Calculated properties

r²SCAN on r²SCAN+rVV10 geometries predicts that a Si atom (in C6H14NSi; bonded to N, and to O and 2 Ir of the surface) of reacted SiH3(NiPr2) (split into C6H14NSi (on Ir and O), 2 × H (on Ir) and OH (with O from the slab, with no bond to the surface)) on (111) surface of iridium with 25% of its fcc hollows occupied by oxygen in a 2×2 superstructure (coverage 0.98 per nm²) (remark: other products may be lower) has a ground-state QTAIM charge of Si of 2.57 e, a final-state partial charge on Si from Bader analysis, including the charge of the core hole of 1.82 e and a number of electrons gained by the adsorbate on core-hole formation from Bader analysis, which overestimates the charge transfer of 1.58.
PBE0-D3(BJ)//ωB97X-D3(BJ) gives the dissociation of an isolated IrCl4 molecule into IrCl3 and Cl⁻ upon capture of a free electron (remark: not checked against measurements) a thermochemical threshold Eth(0 K) of -1.17 eV.
ωB97X-D3(BJ) predicts that gaseous InCl2(NEt2) (name: dichloro(diethylamido)indium) has a charge on the In atom from Hirshfeld population analysis (HPA) of 0.63 e, a lowest Cl Hirshfeld atomic charge of -0.27 e, a Hirshfeld charge of the most positive chlorine atom of -0.25 e and a Hirshfeld partial charge on the diethylamino group of -0.11 e.
rev-vdW-DF2 gives the reaction AlHCl* → AlCl* + H* on Mo(110) a transition-state Al–H bond length for the bond being broken of 2.20 Å, a magnitude of the imaginary vibrational wavenumber at the saddle point, slab kept rigid of 455 cm-1, a q_Bader(ads) at the TS of 0.00 e and a zero-point energy correction to the forward activation energy of -0.06 eV.
optB88-vdW on rev-vdW-DF2 geometries gives an ordered monolayer of the phosphonic acid C8H19O3P (R-PO(OH)2 → RPO3H* + ½ H2, R = octyl) on bare Ag(111) (4.63 molecules per nm², 1 per cell) (remark: this kind of calculation missed its lab check; such changes were mostly too negative; noisy by about 0.05 eV) a work-function modification Δϕ due to the coating of -0.81 eV.
r²SCAN on r²SCAN+rVV10 geometries predicts that a surface Hf atom (bonded to 6 O, and to C of the adsorbate; 1.5 Å below the adsorbate-free surface's top heavy atom; one of 2 alike) beside intact adsorbed MgCp2 on hydroxyl-covered monoclinic HfO2(-111) with OH densities of 2.3 nm⁻² (terminal) and 2.3 nm⁻² (bridging) (coverage 0.76 per nm²) (remark: partly dissociated, with a bond stretched by over 18%) has a ground-state QTAIM charge of Hf of 2.62 e and a final-state partial charge on Hf from Bader analysis, including the charge of the core hole of 2.69 e.
r²SCAN on r²SCAN+rVV10 geometries gives an O atom (in CH2O; bonded to C, and to Si of the surface; accepting an H bond from O) of reacted HCHO (turned into CH3O2 (with OH from the slab, on Si)) on α-quartz SiO2(0001) with a geminal silanol surface concentration of 9.7 × 10¹⁴ cm⁻² (coverage 0.70 per nm²) (remark: other products may be lower) a ground-state QTAIM charge of O of -1.39 e, a final-state partial charge on O from Bader analysis, including the charge of the core hole of -0.79 e and a number of electrons gained by the adsorbate on core-hole formation from Bader analysis, which overestimates the charge transfer of 0.29.
HSE06 at r²SCAN's lattice gives the H(i)-Fe(Ga) complex in β-gallium sesquioxide (charge +1, at a 6-fold site of Ga, Cs symmetry, local vibrational mode: the 3rd highest of 3, a bend or wag of H across its bond to O) a harm. freq. of 1354 cm-1.
r²SCAN+rVV10 gives a slab model of the monoclinic Hf0.5Zr0.5O2 (011) surface (P21/c, free-standing, 12 cation layers) (Hf and Zr in alternate planes, bare) (remark: not checked against measurements) a cation layer 1–2 spacing (surface layer = 1, avg. of both sides) of 1.270 Å, a cation layer 2–3 spacing (surface layer = 1, avg. of both sides) of 2.272 Å, a cation layer 3–4 spacing (surface layer = 1, avg. of both sides) of 1.495 Å, a cation layer 4–5 spacing (surface layer = 1, avg. of both sides) of 2.162 Å, a cation layer 5–6 spacing (surface layer = 1, avg. of both sides) of 1.528 Å and a cation layer 6–7 spacing (surface layer = 1, avg. of both sides) of 2.149 Å.
a collision-limit estimate on ωB97M-V//PBE0-D3(BJ) predicts that the gas-phase reaction Mg(NHtBu)2 → Mg(NHtBu) + NHtBu (remark: not checked against measurements) has an upper limit of log10 k∞ (k∞ in s⁻¹) at 200 °C of -17.1, an upper limit of log10 k∞ (k∞ in s⁻¹) at 300 °C of -10.7 and an upper limit of log10 k∞ (k∞ in s⁻¹) at 400 °C of -6.1.
TASK on r²SCAN geometries predicts that crystalline GaAs (F-43m) containing 6.25 Si_As impurities per hundred As sites (1.4×10²¹ cm⁻³) (periodic array of neutral dopants, at the undoped r2SCAN lattice, no spin-orbit coupling) (remark: the same calculation in HSE06 missed its lab check) has a calculated dopant-induced band-gap change ΔEg between host-derived band edges of 0.019 eV.
r²SCAN on r²SCAN+rVV10 geometries gives intact adsorbed ZrCp(NMe2)3 on clean (0001) surface of ruthenium (coverage 0.99 per nm²) an adsorbate-modified work function of 3.11 eV.
transition-state theory on optB88-vdW//r²SCAN+rVV10 predicts that the reaction C5H7O2* + H2 → Hacac + H* at a full inhibitor layer of acetylacetone (enol) (bound by Hacac + OH* → C5H7O2* + H2O; 3.0 per nm²) on hydroxylated monoclinic ZrO2(-111), with 4.5 bridging OH per nm² (1.33 nm² cell, gas at 10 Pa) (remark: r2SCAN+rVV10 missed its lab check on layers' densities and losses; the loss may only thin the layer) has a lg(r_net / s⁻¹) per site, competing pathways excluded, T = 150 °C of -25.7, a lg(r_net / s⁻¹) per site, competing pathways excluded, T = 250 °C of -19.4, a lg(r_net / s⁻¹) per site, competing pathways excluded, T = 350 °C of -15.6 and a lg(r_net / s⁻¹) per site, competing pathways excluded, T = 450 °C of -13.0.
DFT-LDA predicts that r-TiO2 (rutile phase) ((111) film clamped to the lattice of RuO2, space group Cm, the ideal rutile cell's axes a ≤ b) (remark: not checked against measurements; its symmetry isn't settled; undoped rutile TiO2 comes out much too soft) has an avg. Ti polar shift ∥ a of 0.000 Å, a mean polar off-centring of titanium along the b axis of 0.000 Å, an average polar displacement of Ti along c of 0.000 Å and a P_ionic from formal oxidation states of 0.1 μC cm⁻².
ωB97M-V//ωB97X-D3(BJ) predicts that the vapor-phase elimination of atomic O from ReOF5 to give ReF5 (remark: not checked against measurements) has a bond dissociation energy at 0 K of 4.58 eV.
CCSD(T)//ωB97X-D3(BJ) predicts that C2H3⁻ formation by dissociative electron capture in gaseous SiH(vinyl) with loss of neutral SiH (remark: not checked against measurements) has a thermochemical threshold Eth(0 K) of 2.93 eV.
r²SCAN+rVV10 gives P21/c-phase Hf0.5Zr0.5O2 with 12.5% of cation sites Y, 6.25% of cation sites Ce and 3.12% of O sites vacant to compensate charge (stress-free, one quasi-random Hf13Zr13Y4Ce2O62 cell) (remark: not checked against measurements; the monoclinic phase is strongly distorted) a calculated bandgap (counting any defect levels) of 2.2 eV.
r²SCAN predicts that trisilicon tetranitride (P63/m, No. 176) (β-Si3N4-type structure, in biaxial tension in (10-10), equal strains in the plane, free along its normal) has a through-thickness strain at 12% equibiaxial strain of -8.5 %, a through-thickness strain at 13% equibiaxial strain of -9.3 % and a through-thickness strain at 13.5% equibiaxial strain of -10.1 %.
rev-vdW-DF2//r²SCAN+rVV10 gives the reaction Sr* + F* + Sn(acac)2(g) → Sr(acac)* + SnF(acac)(g) at a top Sr atom (originally bonded to 7 F) on SrF2(111) (1.29 nm² cell) (remark: not checked against measurements) a ΔE of ligand uptake of 0.27 eV.
scalar-relativistic r²SCAN predicts that a pair of neutral Sb and Ir atoms in vacuum (lowest electronic state found, the interaction energy over the bare nuclei's repulsion) (remark: not checked against measurements; lacks spin-orbit coupling, which matters here) has an interatomic screening function at 1.1 Å separation of 0.00388, an interatomic screening function at 1.2 Å separation of 0.00273, an interatomic screening function at 1.3 Å separation of 0.00191, an interatomic screening function at 1.4 Å separation of 0.00130, an interatomic screening function at 1.5 Å separation of 0.000849 and an interatomic screening function at 1.6 Å separation of 0.000526.
HSE gives Mo(Al) in wurtzite aluminium nitride (remark: less sure for a partly filled d or f shell; the host's gap may be too narrow) a (1−/0) defect level above the top of the valence band of 4.30 eV, a (1−/0) defect level below the bottom of the conduction band of 1.30 eV, a (2−/1−) defect level above the top of the valence band of 5.06 eV and a (2−/1−) defect level below the bottom of the conduction band of 0.53 eV.
rev-vdW-DF2//r²SCAN+rVV10 gives the reaction Al* + F* + Hacnac(g) → Al(acnac)* + HF(g) (acnac = 4-iminopent-2-en-2-olate) at a top Al atom (originally bonded to 3 O and 3 F) on fluorinated α-Al2O3(0001) with 15.3 F/nm² (1.37 nm² cell) (remark: not checked against measurements) a ΔE of ligand uptake of 1.37 eV.
r²SCAN predicts that a Ga atom (bonded to 4 O at 1.82 to 1.89 Å) in amorphous In-Ga-Zn oxide (In:Ga:Zn = 2:2:1) (defect-free, quenched sample 6) (remark: such values missed their lab check; a learned potential made the glass) has a ⁷¹Ga C_Q of 12.6 MHz and a quadrupolar asymmetry parameter ηQ of 0.23.
r²SCAN ΔSCF on r²SCAN+rVV10 geometries predicts that an N atom (in C8H24N4Zr; bonded to 2 C and Zr; one of 3 alike) of reacted Zr(NMe2)4 (split into C6H18ClN3Zr (with Cl from the slab, with no bond to the surface) and C2H6N (on Si)) on Cl–Si(100)(2×1) with one Si–Cl bond per dimer atom (coverage 0.85 per nm²) (remark: its lab check passed, but had no case like this; other products may be lower) has a N 1s core-electron binding energy (CEBE) from the adsorbate-free substrate's vacuum level on a scale anchored to one measured line of 402.99 eV.